Calculated properties

1. monoclinic Pt2Pd2Sn (001) surface (space group C2/m, No. 12), 13.3 Å thick: r2SCAN ⟨dNN⟩ 2.720 angstrom, slab thickness between the outermost nuclei 11.93 angstrom, shortest interatomic distance 2.667 angstrom
2. monoclinic ScNiAl4 (space group P2_1/m, No. 11): LDA (remark: doubtful: it includes the strain energy of another functional's geometry) ΔEf -0.5 eV atom⁻¹
3. D03 Fe3Ga, Pt-on-Fe substitution (next to 4 Fe and 4 Ga), 1 of 24 replaced: r2SCAN-L spin polarisation of the electronic states near the Fermi level -47.21 %, M_tot per cell 54.07 Bohr magnetons, largest on-site spin moment 2.525 Bohr magnetons
4. monoclinic SnGeSe2S (space group P2_1, No. 4): r2SCAN+rVV10 electron effective mass 0.60 m_e